Relaxed structures from a DFT study of La on Hf's site next to La on Hf's site in HfO2 (Pca21)

They can include metastable forms and reference structures, such as a clean host or a free molecule. Learned potentials proposed many of the starting structures, and made any amorphous part.

A periodic cell (Hf46La2O96, charge -2), relaxed in r2SCAN:
144
Lattice="-5.2462 -10.0603 5.0588 -5.2462 5.0301 -10.1176 5.2462 -5.0301 -10.1176" pbc="T T T"
Hf -0.138 -1.244 -17.652
O -1.39 -4.849 -16.452
O -1.281 0.059 -16.308
O -3.312 -2.89 -15.862
O -0.713 -2.248 -15.846
Hf -2.42 -6.182 -15.183
Hf 0.19 -3.891 -15.176
Hf -2.465 -1.192 -15.138
O -3.858 -5.241 -13.918
O -1.22 -4.816 -13.902
O -3.849 -0.212 -13.859
O -1.237 0.222 -13.86
O -1.904 -7.197 -13.37
O 0.681 -2.872 -13.36
O -4.548 -2.882 -13.334
O -1.943 -2.159 -13.326
O -4.463 -7.855 -13.028
Hf 2.438 -3.85 -12.652
Hf -2.762 -8.893 -12.6
Hf -0.169 -6.2 -12.645
Hf -5.41 -6.123 -12.644
Hf -2.795 -3.862 -12.642
Hf -0.184 -1.167 -12.649
Hf -2.802 1.188 -12.624
O -1.36 -9.867 -11.389
O 1.173 -5.201 -11.403
O 3.705 -4.972 -11.442
O -1.42 -4.84 -11.383
O -4.021 -0.221 -11.363
O -1.404 0.208 -11.365
O -3.989 -10.272 -11.35
O -4.008 -5.23 -11.349
O -6.053 -7.248 -10.898
O -0.727 -2.161 -10.855
O -0.7 -7.188 -10.821
O -3.32 -2.877 -10.811
O 1.919 -2.843 -10.837
O -5.929 -2.171 -10.824
O -3.271 -7.943 -10.67
O -3.286 2.114 -10.742
Hf -2.46 -11.235 -10.149
Hf -5.076 -8.904 -10.121
Hf 0.176 -8.884 -10.136
Hf -2.45 -6.19 -10.091
Hf 2.759 -6.244 -10.067
Hf -5.066 -3.852 -10.103
Hf 0.156 -3.855 -10.133
Hf -2.459 -1.167 -10.123
Hf -5.077 1.157 -10.121
O -3.87 -10.267 -8.855
O -1.266 -9.827 -8.907
O 1.272 -5.33 -8.903
O -6.464 -4.835 -8.852
O -6.461 0.162 -8.861
O -1.231 0.208 -8.861
O -3.857 -5.229 -8.836
O 4.032 -5.103 -8.806
O -1.261 -4.794 -8.846
O -3.852 -0.224 -8.85
O -1.948 -12.231 -8.392
O 0.582 -2.772 -8.4
O -4.595 -7.88 -8.286
O 0.657 -7.937 -8.261
O 3.31 -7.299 -8.267
O -1.933 -7.141 -8.252
O -4.559 -2.887 -8.282
O -7.144 -2.182 -8.326
O -1.985 -2.122 -8.273
O -4.554 2.107 -8.284
O -7.191 -7.144 -8.215
Hf -0.193 -11.181 -7.699
Hf 2.439 -8.93 -7.581
Hf -2.826 -8.845 -7.64
Hf -5.416 -6.18 -7.555
Hf -0.16 -6.18 -7.578
Hf -8.038 -3.861 -7.59
Hf -2.787 -3.85 -7.58
Hf -5.404 -1.177 -7.594
Hf -0.197 -1.142 -7.603
Hf -2.794 1.162 -7.604
La 2.545 -3.734 -7.531
O -4.046 -10.215 -6.354
O -1.405 -9.702 -6.391
O -9.167 -5.338 -6.377
O 1.199 -10.262 -6.344
O -4.015 -5.216 -6.313
O -6.61 -4.791 -6.317
O -1.412 -4.824 -6.315
O -4 -0.211 -6.33
O -1.396 0.218 -6.321
O 1.165 -5.276 -6.218
O -0.841 -12.038 -6.043
O -8.426 -2.787 -5.866
O -3.34 -7.876 -5.776
O -0.701 -2.167 -5.788
O -3.331 2.158 -5.794
O -5.933 -7.164 -5.736
O -0.696 -7.159 -5.709
O -3.306 -2.874 -5.749
O -5.873 -2.118 -5.735
O 1.858 -2.837 -5.43
Hf -2.442 -11.119 -5.169
Hf -5.085 -8.871 -5.063
Hf 0.165 -8.869 -5.095
Hf -7.709 -6.183 -5.053
Hf -2.452 -6.201 -5.06
Hf -5.07 -3.846 -5.052
Hf -2.433 -1.176 -5.063
La 0.075 -13.786 -5.013
Hf 0.14 -3.861 -4.994
O -3.843 -10.235 -3.81
O -1.251 -9.738 -3.828
O -3.839 -5.221 -3.797
O -6.44 -4.839 -3.797
O -1.235 -4.849 -3.775
O -3.834 -0.21 -3.795
O -1.217 0.194 -3.799
O -8.995 -5.281 -3.691
O -1.642 -12.134 -3.577
O -1.92 -2.197 -3.278
O -4.542 -7.898 -3.238
O -7.149 -7.212 -3.21
O -1.949 -7.158 -3.197
O -4.545 -2.875 -3.208
O 0.634 -2.926 -3.088
Hf -2.794 -8.881 -2.544
Hf -5.41 -6.202 -2.541
Hf -0.165 -6.21 -2.527
Hf -2.788 -3.871 -2.532
Hf -0.189 -1.181 -2.488
O -4.007 -10.281 -1.281
O -1.385 -9.859 -1.273
O -4.013 -5.245 -1.276
O -1.398 -4.847 -1.263
O -3.31 -7.921 -0.7
O -5.926 -7.183 -0.705
O -3.327 -2.892 -0.713
O -0.705 -2.197 -0.69
Hf -5.079 -8.894 -0.002
Hf -2.438 -6.217 -0.012
Hf -2.458 -11.196 0.063
O -3.834 -5.22 1.222
O -3.874 -10.244 1.253
O -4.546 -7.885 1.809
